Within DFT-r2SCAN, CdTe [F-43m] (isotropic in-plane tensile strain, (111) orientation, out-of-plane lattice spacing optimized) (remark: past the first instability in r2SCAN) is found to have an effective elastic constant of the slowest sound wave at a biaxial strain of 16% of -6.6 GPa.

Interstitial H next to interstitial H in alpha-quartz GeO2 [P3121] (charge +1, spin 1/2, about C1 symmetry, nucleus: O with 2 Ge at 1.75 to 1.79 Å, 1.79 Å from the atom with the most spin) was studied in DFT-HSE06 (remark: this charge is never the stable one), where its p-orbital spin population in the atom's PAW sphere equals 0.160 electrons.

gaseous Mo(NHSi(NH2)3)(N(CH3)2)3 was studied in ωB97X-D3(BJ) (remark: a ground state's spin is unsure), where its dipole moment equals 1.44 D.

An F atom (bonded to 2 Zn of the surface) of reacted F2 (split into 2 × F (on Zn)) on wurtzite ZnO(10-10) fluorinated to 11.9 F/nm² (coverage = 0.75/nm2) was studied in r2SCAN on r2SCAN+rVV10 geometries (remark: the surface is metastable, as it has a lower form; other products may be lower), where its ground-state Bader charge of F equals -0.79 e, its Bader charge of F with the core hole (hole charge included) equals -0.07 e and its change in adsorbate Bader electron population from the ground state to the core-hole state (overestimates electron transfer) equals 0.27.

grain-boundary diffusion of Mg in the Σ9 (114)[1-10] symmetric tilt boundary of bcc Mo was studied in DFT-r2SCAN (remark: this method missed its lab check), where its ΔE_seg (reference: most stable solute site in bulk Mo, negative = segregation favored) equals -1.10 eV.

The reaction O-Ta(NMe2)4* → O-Ta(NMe2)2(NMeCH2)* + HNMe2 (hydrogen transfer between ligands; following O-H* + Ta(NMe2)5 → O-Ta(NMe2)4* + HNMe2; the grafted Ta is bonded to one O of the surface) on (101) surface of α-cristobalite SiO2 with 4.9 Q³ silanols per nm² (computational cell spanning 1.63 nm^2) was studied in HSE06-D3(BJ)//r2SCAN+rVV10 (remark: not checked against measurements; a lower path may exist), where its reaction barrier equals 1.54 eV and its transition-state energy relative to the adsorbed products equals 0.81 eV.

Ru interface diffusion at the Mo(110) ∥ TiN(111) CSL interface (Ti termination) (periodic interface cell with 14:13 surface cells, 0.8° between the lattices, TiN strain 0.2% × -2.7%) was studied in RPBE (remark: the same calculation in r2SCAN missed its lab check; an idealized interface), where its Ru–V pair migration energy along [-111] (Mo sites) equals 1.28 eV and its Ru–V pair migration energy along [1-12] (Mo sites) equals 1.28 eV.

Phosphorus at the sulfur position (P_S) in rock-salt PbS was studied in DFT-HSE06, where its distance between P and its nearest neighbor Pb in the -1 charge state equals 2.86 Å and its off-center displacement of P (charge state -1) equals 0.01 Å.

A pair made of magnesium at the silicon position and vanadium at the silicon position in 4H-SiC (global-minimum configuration found for each charge state) was studied in DD-r2SCAN (remark: not checked against measurements), where its relaxation volume for q = -1, EF at the VBM equals 9.6 Å^3, its ΔV_rel (q = -1, EF = EC) equals 9.1 Å^3, its dE_f/dε_∥ ((001) biaxial strain, tension positive, charge state -1, EF = E_VBM) equals -272 meV/%, its lowest slope of formation energy vs. tensile strain among defect orientations, uniaxial stress along [100], charge -1, Fermi level at the valence band maximum equals -111 meV/% and its maximum strain derivative of the defect formation energy over orientations, uniaxial tension along [100], charge state -1, Fermi level at the VBM equals -107 meV/%.

Within DFT-r2SCAN, an O atom (bonded to 2 In and 2 Zn; 3.30 Å from the defect) at interstitial H (charge -1; as a hydroxyl; nearest metals In at 2.6 Å, Zn at 2.6 Å, In at 2.7 Å, Ga at 2.8 Å and Ga at 3.0 Å) in amorphous 3:2:1 indium-gallium-zinc oxide (remark: not checked against measurements; a learned potential made the glass; it may ionize in a larger cell; metals trap two of the electrons, and in HSE06 such forms are almost never as stable as charge +1; without the cell's charged background, about 0.2 eV higher per unit of positive charge; with the core hole its sign may differ) is found to have an O 1s XPS binding energy shift (initial-state approximation) referenced to the mean of all O sites in the defect-free film of -0.55 eV and an initial-state ΔBE(O 1s) vs. the same atom without the defect of -0.23 eV.

Within DFT-r2SCAN, interstitial Cl in alpha-TeO2 [P41212] (remark: this charge state isn't settled) is found to have a Bader charge on Cl for defect charge state q = +3 of 0.19 e.

Within HSE06 on r2SCAN geometries, an O atom (bonded to 3 In and 1 Zn; 3.76 Å from the defect) at an O vacancy holding one H (charge +1; as H on metal; the missing O was bonded to 2 In and 2 Zn; nearest metals Zn at 2.2 Å, Zn at 2.3 Å, In at 2.3 Å, In at 2.6 Å and In at 3.0 Å) in amorphous In-Zn oxide (In:Zn = 2:1) (remark: such values missed their lab check; a learned potential made the glass) is found to have a ¹⁷O C_Q of -3.75 MHz.